When polar orthorhombic HfO2 whose cation sites are 3.12% La and 3.12% Y, with 1.56% of the O sites vacant to compensate (0 GPa, Hf30LaYO63 quasirandom supercell, single configuration) is calculated with r2SCAN+rVV10 (remark: not checked against measurements), the unit-cell dimension a is 5.251 angstrom, the b lattice parameter is 5.034 angstrom and the c-axis lattice parameter is 5.077 angstrom.
We ran ωB97X-D3(BJ) on the vapor-phase oxidative addition (OA) step RhCl(PF3) + HBr → RhHBrCl(PF3) and found that its entropy change from separated reactants to the triplet-path TS at 298 K and 1 bar is -125.4 J/(mol K) and its ΔZPE‡ relative to separated reactants (triplet path) is -1.5 kJ/mol.